HfPd5In4 (110) (P4/mmm), film 7.0 angstroms in thickness / HISS / calculated band gap Eg 0.00 eV
IrGeSe, (001)-oriented film, ~14 Å thick, indexed on the ordered crystal's axes, outermost Se replaced by Te / HISS / calculated band gap Eg 0.00 eV